When a neutral Cr-on-P antisite defect (9-fold site) in Cr6MgP4 (P-6m2, No. 187) (33-atom simulation cell, with respect to the elemental phases) is calculated with PBEsol, the E_form is 3.31 eV.

We ran PBEsol on a neutral Al-on-Sb antisite defect in AlC2SbZr4 (P-6m2, No. 187) (32-atom simulation cell, with respect to the elemental phases) and found that its E_form is 0.23 eV.

We ran TM on a neutral Sb vacancy (site 3 of 3) in Ga5InP3Sb3 (P1, No. 1) (24-atom simulation cell, with respect to the elemental phases) (remark: doubtful: it includes the strain energy of another functional's geometry) and found that its E_form is 2.47 eV.

We ran WC on a neutral Au vacancy in AgAuK2O4 (Amm2, No. 38) (32-atom simulation cell, with respect to the elemental phases) (remark: doubtful: it includes the strain energy of another functional's geometry) and found that its E_form is 4.03 eV.

We ran HSE06 on neutral B in an interstitial position in NZr3 (R-3c, No. 167) (supercell size: 32 atoms, chemical potential limit: N-rich) (remark: doubtful: it includes the strain energy of another functional's geometry) and found that its E_form is -0.71 eV.

When a neutral Mn-on-Cu antisite (site 1 of 2) in MnAuCu6 (P-6m2) (24-atom cell, from the pure elements) is calculated with SevenNet-0 (machine-learned potential) (remark: not the ground state), the E_form is 0.46 eV.

When a neutral Nb vacancy in Hf5N6Nb (P-6m2, No. 187) (48-atom simulation cell, with respect to the elemental phases) is calculated with HSE06 (remark: doubtful: it includes the strain energy of another functional's geometry), the E_form is 3.20 eV.

We ran optB88-vdW on a neutral As vacancy (next to 4 Nb and 2 Ta) in As3Nb7P5Ta (C2, No. 5) (32-atom simulation cell, with respect to the elemental phases) (remark: doubtful: it includes the strain energy of another functional's geometry) and found that its E_form is 3.50 eV.

When a neutral H interstitial in FeNi2 (P-62m) (27-atom cell, Fe-rich) is calculated with PBEsol, the E_form is -0.10 eV.

We ran PET-OMat-S (machine-learned potential) on a neutral Ba-on-Ca antisite defect in BaCa (R-3m, No. 166) (supercell size: 32 atoms, chemical potential limit: Ca-rich) and found that its E_form is -0.18 eV.

We ran SevenNet-0+D3(BJ) (machine-learned potential) on a neutral Se vacancy (site 1 of 3) in HgZn5S3Se3 (Pmm2) (24-atom cell, from the pure elements) and found that its E_form is 1.84 eV.

We ran PBEsol on a neutral Cr-on-Ta antisite defect (site 2 of 3) in C6CrNb2Ta3 (P3m1, No. 156) (48-atom simulation cell, with respect to the elemental phases) and found that its E_form is 1.96 eV.

When a neutral H vacancy in Y2SSeH2 (P-3m1) (54-atom cell, from the pure elements) is calculated with SCAN+rVV10 (remark: doubtful: it includes the strain energy of another functional's geometry), the E_form is 1.09 eV.

We ran SevenNet-l3i5 (machine-learned potential) on a neutral Co vacancy in TiCo2Al3 (P4/mmm) (24-atom cell, from the pure elements) and found that its E_form is 1.20 eV.

When a neutral Rh-on-Ru antisite in TaRu2Rh (P4/mmm) (32-atom cell, from the pure elements) is calculated with PBEsol, the E_form is -0.59 eV.

When a neutral Au vacancy (site 1 of 2) in Ag12Au3In (P4/mmm, No. 123) (32-atom simulation cell, with respect to the elemental phases) is calculated with r2SCAN, the E_form is 1.05 eV.